Computed values

| Compound | Symmetry | System | Functional | Remark | Result |
|---|---|---|---|---|---|
| β-gallium oxide | C2/m, #12 | Fe–Li defect pair (Fe_Ga–Li_i), charge +1, spin 5/2, on the Ga site with 6 O at a mean 2.00 Å, about C1 symmetry, nucleus: O with 3 Ga at 1.86 to 2.11 Å and 1 Fe at 2.05 Å, 2.05 Å from the atom with the most spin | HSE06 hybrid DFT | - | principal ¹⁷O hyperfine value (smallest in size) -7.06 MHz; principal ¹⁷O hyperfine value (middle in size) -7.34 MHz; principal ¹⁷O hyperfine value (largest in size) -15.9 MHz; core-polarization part of the isotropic ¹⁷O hyperfine coupling 2.35 MHz |
| ZrAl | Cmcm, #63 | site-exchange disorder, long-range order parameter 0.00, where 1 is ordered and 0 random, atoms at rest, averaged over directions | LDA + Kubo-Greenwood on PBEsol geometries | not checked against measurements; the lattice partly rebuilt itself on relaxing; a cell changed shape, which a film might not allow | residual resistivity 172 μΩ cm |